Crystal	Space group	System	Functional	D(E) averaged from about 0.2 eV below to about 0.2 eV above EF [states/eV per atom]
Au₃SnBi₃(10-11) surface	R-3, #148	13.6-Å-thick slab	PBEsol+D3(BJ)	0.403